First-principles data

monoclinic ordered Ga0.6Al0.4Sb (#8)
functional: GGA-PBEsol
calculated energy gap between occupied and unoccupied states: 0.120 eV

MoWTe4 (C2/m), In substituting for Mo, 1 in 4
functional: GGA-PBE
calculated energy gap between occupied and unoccupied states: 0.000 eV

monoclinic ZnSnF6 (zinc hexafluorostannate) (#6), lead-for-tin substitution (PbSn), 1 of 4 replaced
functional: HSE06@PBE
calculated energy gap between occupied and unoccupied states: 2.766 eV

orthorhombic ordered Cd0.25Hg0.75Te (#25)
functional: GGA-PBEsol
calculated energy gap between occupied and unoccupied states: 0.000 eV

trigonal ordered Hg0.125Zn0.875S0.75Te0.25 (#156), neutral zinc-site vacancy (VZn) (site 1 of 7), supercell of 48 atoms
functional: PBE+D3(BJ)+U
calculated energy gap between occupied and unoccupied states: 0.000 eV

CaMg2I6, neutral magnesium-site vacancy (VMg) in a sheet, supercell of 27 atoms
functional: HSE
calculated energy gap between occupied and unoccupied states: 2.157 eV

orthorhombic ordered Si0.5Sn0.5 (#44), neutral tin on the silicon site (SnSi) (site 2 of 3), supercell of 30 atoms
functional: DFT-LDA
calculated energy gap between occupied and unoccupied states: 0.000 eV

rhombohedral NaSbSSe (#160), neutral hydrogen at an interstitial site (H_{i}), supercell of 28 atoms
functional: HSE
remark: doubtful: the step to a band edge, which was taken from another method's bands, may not hold here
calculated energy gap between occupied and unoccupied states: 0.000 eV